DFT results

Crystal; Space group; Functional; Remark; Energy of mixing from Ni3Zn3Ga and Ni3Al3Ga in the R-3m structure [meV/atom]
monoclinic GaZn2AlNi3; C2/m; LDA (VWN); doubtful: it includes the strain energy of another functional's geometry; 5.284